Calculated properties

r2SCAN meta-GGA gives an H atom (neighbours Ga at 1.73 Å (which has 4 O), In at 2.05 Å (4 O); nearest O at 2.45 and 2.50 Å) at an O vacancy holding one H (charge 0; as H on metal; the missing O was bonded to 1 In, 1 Ga and 1 Zn; nearest metals Ga at 1.9 Å, Zn at 1.9 Å, In at 2.5 Å, Ga at 2.6 Å and In at 2.9 Å) in glassy InGaZnO$_{4}$ (remark: not checked against measurements; a learned potential made the glass; it may ionize in a larger cell; this form is never the stable one in HSE06) a Fermi contact term of the ¹H hyperfine interaction of 46.7 MHz, a smallest-magnitude eigenvalue of the ¹H hyperfine matrix of 42.8 MHz, a ¹H hyperfine coupling tensor principal component (intermediate in magnitude) of 44.5 MHz and a largest-magnitude eigenvalue of the ¹H hyperfine matrix of 52.7 MHz.